Computed values

r²SCAN predicts that a Zn atom (bonded to 4 O; 3.78 Å from the defect) at an O vacancy (charge 0; the missing O was bonded to 2 In, 1 Ga and 1 Zn; nearest metals In at 1.9 Å, Zn at 2.0 Å, Ga at 2.0 Å, In at 2.1 Å and Zn at 3.3 Å) in non-crystalline InGaZnO$_4$ (remark: such values missed their lab check; a learned potential made the glass) has a quadrupole coupling C_Q of ⁶⁷Zn of 29.7 MHz and a field-gradient asymmetry η of 0.31.
ωB97M-V/SMD//B3LYP-D4 predicts that the aqueous Si(OH)$_3$-H + HF$_2$⁻ reaction (Si-H bond broken) (3 further explicit waters, etchant at 1 mol/L, associative path) (remark: this method missed its lab check) has a Gibbs energy barrier at 25 °C (largest rise from the reactants or any minimum reached first) of 56.1 kJ/mol, a log10 of the Eyring rate per bond in s⁻¹ (25 °C, 1 mol/L of etchant) of 3.0 and a log10 of the second-order Eyring rate constant per bond in L mol⁻¹ s⁻¹ (25 °C, dilute limit) of 3.0.
PBEsol predicts that Be-substituted rocksalt MgO (4 Be_Mg per 16-f.u. cell) (one quasi-random cell, (111) film at +2% biaxial strain, space group P1, pseudocubic axes a ≤ b ≤ c) (remark: the same calculation in PBEsol on the r2SCAN+rVV10 structure missed its lab check; for one orientation of the dopants) has an optical permittivity along a of 3.20, an optical permittivity along b of 3.21 and an optical permittivity along c of 3.20.
r²SCAN gives an O-site vacancy ($\mathrm{V_{O}}$) in cubic O$_3$Y$_2$ (net spin 0 μB at charge +2 and 1 μB at charge +1) (remark: such values missed their lab check) an emission width at 0 K (electron capture at charge +2) of 0.48 eV.